Computed values

formula & symmetry & functional & smallest principal plasma frequency [eV] & ħω_p (largest principal component) [eV] & root-mean-square band velocity at EF [10⁵ m/s] & product of bulk resistivity and electron mean free path [10⁻¹⁶ Ω m²] & product of bulk resistivity and mean free path along the most favourable axis [10⁻¹⁶ Ω m²] & resistivity scaling figure of merit ρ0 × λ (worst axis) [10⁻¹⁶ Ω m²] \\
\hline
tetragonal IrLaSi3 & No. 107 & r2SCAN meta-GGA & 4.00 & 4.08 & 6.03 & 19.2 & 17.8 & 20.0 \\
rhombohedral RhLa2I2 & No. 166 & r2SCAN+rVV10 & 0.63 & 2.67 & 3.26 & 33.5 & 23.1 & 338.5 \\